DFT results

crystal  case  theory  remark  ¹⁷O quadrupolar coupling constant C_Q [MHz]
a-InGaZnO₄  O atom (bonded to 2 In and 1 Ga; to 2 In, 1 Ga and 1 Zn without the defect; 3.62 Å from the defect) at interstitial H (charge +1; as a hydroxyl; nearest metals Ga at 2.4 Å, In at 2.6 Å, Ga at 2.8 Å, Ga at 2.9 Å and Zn at 3.0 Å)  HSE06 on r²SCAN geometries  such values missed their lab check; a learned potential made the glass; includes a lasting rearrangement of the glass  5.22